DFT results

Within PET-OMat-S (machine-learned potential), InGa3P3Sb (Pmm2, No. 25) is found to have a lowest optical phonon at the zone centre (negative if imaginary) of 51.33 cm⁻¹.
Within SevenNet-l3i5 (machine-learned potential), Li2NbBiO6 (R3, No. 146) is found to have a lowest optical phonon at the zone centre (negative if imaginary) of 107.0 cm⁻¹.
Within PBE+D3, wurtzite CdS is found to have a lowest optical phonon at the zone centre (negative if imaginary) of 40.00 cm⁻¹.
Within DFT-PBEsol, BaZnF4 (Cmc2_1, No. 36) (-0.5% uniaxial strain parallel to [100]) is found to have a lowest optical phonon at the zone centre (negative if imaginary) of 49.31 cm⁻¹, a mean electronic relative permittivity of 2.565 and a long-wavelength refractive index (mean over directions) of 1.602. When unstrained BaZnF4 (Cmc21) is measured, the refractive index is 1.498 (single crystal, least principal value, along b axis (A21am setting)).
Within DFT-PBEsol, ordered Mg0.25Zn0.75Se (R3m, No. 160) is found to have a lowest optical phonon at the zone centre (negative if imaginary) of 40.31 cm⁻¹.
Within DFT-PBE, LaB6 (Pm-3m, No. 221) is found to have a lowest optical phonon at the zone centre (negative if imaginary) of 182.9 cm⁻¹.
Within DFT-PBEsol, V2MoRu (Fm-3m, No. 225) (under 4.5 GPa) is found to have a lowest optical phonon at the zone centre (negative if imaginary) of 210.1 cm⁻¹.
Within PET-OMAD-S (machine-learned potential), Al2B3N4As (Cm, No. 8) is found to have a lowest optical phonon at the zone centre (negative if imaginary) of 127.0 cm⁻¹.
Heusler Rh2CuSn (+2.4% equibiaxial strain in (001)) was studied in DFT-r2SCAN, where its lowest optical phonon at the zone centre (negative if imaginary) equals 153.9 cm⁻¹.
beta-SnTe (+2.25% equibiaxial strain in (0001)) was studied in DFT-PBEsol, where its lowest optical phonon at the zone centre (negative if imaginary) equals -26.80 cm⁻¹.
SiGe (P-6m2) (+2.4% biaxial strain in the (10-10) plane) was studied in CHGNet 0.3.0 (machine-learned potential), where its lowest optical phonon at the zone centre (negative if imaginary) equals 43.67 cm⁻¹.
FePt2Li (P4/mmm, No. 123) was studied in DFT-PBEsol (remark: not the ground state), where its lowest optical phonon at the zone centre (negative if imaginary) equals 100.9 cm⁻¹.
Mg4As2O9 (P-3c1, No. 165) was studied in PET-MAD-S 1.6 (machine-learned potential), where its lowest optical phonon at the zone centre (negative if imaginary) equals 99.37 cm⁻¹.
Al2PAs (R3m) was studied in DFT-PBEsol, where its lowest optical phonon at the zone centre (negative if imaginary) equals 85.15 cm⁻¹.
Within DFT-PBE, Ga2AlSb3 (Imm2, No. 44) (+1% uniaxial strain parallel to [100]) is found to have a lowest optical phonon at the zone centre (negative if imaginary) of 52.01 cm⁻¹.
HfO2 (P4_2/nmc, No. 137) (under 9 GPa) was studied in DFT (LDA), where its lowest optical phonon at the zone centre (negative if imaginary) equals 119.0 cm⁻¹.
CdZn2 (P6/mmm, No. 191) was studied in DFT-r2SCAN, where its lowest optical phonon at the zone centre (negative if imaginary) equals 51.37 cm⁻¹.
AsAlO3 (R3m, No. 160) was studied in DFT-PBE, where its lowest optical phonon at the zone centre (negative if imaginary) equals 248.2 cm⁻¹, its mean electronic relative permittivity equals 3.949, its long-wavelength refractive index (mean over directions) equals 1.987 and its birefringence (extraordinary less ordinary index) equals -0.061.
Within DFT (LDA), Ge5Si3 (P3m1) is found to have a lowest optical phonon at the zone centre (negative if imaginary) of 56.88 cm⁻¹.
SnGe2SiO8 (Cmm2) was studied in PET-MAD-S 1.6 (machine-learned potential), where its lowest optical phonon at the zone centre (negative if imaginary) equals 162.4 cm⁻¹.
Hg3S2Te (I4/mmm) was studied in DFT (LDA), where its lowest optical phonon at the zone centre (negative if imaginary) equals 26.71 cm⁻¹.
Within SevenNet-l3i5 (machine-learned potential), Sc2PbSnO6 (R-3, No. 148) is found to have a lowest optical phonon at the zone centre (negative if imaginary) of 48.30 cm⁻¹.
Within DFT-PBE, NaAuSe (Cmme, No. 67) is found to have a lowest optical phonon at the zone centre (negative if imaginary) of -87.95 cm⁻¹.
fluorite-type CoSi2 (Fm-3m) (+4.5% shear strain between [001] and [110]) was studied in GFN1-xTB (tight binding), where its lowest optical phonon at the zone centre (negative if imaginary) equals 301.2 cm⁻¹.